DFT results

[LAK on r2SCAN geometries] amorphous InGaZnO4, O atom (neighbours Zn at 1.96 Å (which has 5 O), Zn at 2.01 Å (4 O), In at 2.11 Å (5 O), Ga at 2.18 Å (5 O); 3.49 Å from the defect) at an O vacancy holding one H (charge 0; as H on metal; the missing O was bonded to 2 In, 1 Ga and 1 Zn; nearest metals Ga at 2.1 Å, In at 2.2 Å, Zn at 2.3 Å, In at 2.3 Å and Zn at 3.3 Å) (remark: not checked against measurements; a learned potential made the glass; the structure isn't a minimum in HSE06; it may ionize in a larger cell; this form is never the stable one in HSE06): ¹⁷O a_iso = -82.0 MHz, principal ¹⁷O hyperfine coupling constant of smallest magnitude = -70.0 MHz, oxygen-17 principal hyperfine parameter A of intermediate magnitude = -71.0 MHz, ¹⁷O hyperfine principal value (largest in magnitude) = -106 MHz